DFT results

bulk InAs (F-43m) in which 3.12% of the arsenic sites are occupied by tin (impurity density 5.6×10²⁰ cm⁻³), neutral dopants in a periodic supercell, lattice constants fixed at the undoped r2SCAN+rVV10 values, without SOC | LAK on r2SCAN geometries (remark: not checked against measurements) | valence band maximum relative to the Fermi level in the undoped crystal with the same hole density and a uniform neutralising background 0.175 eV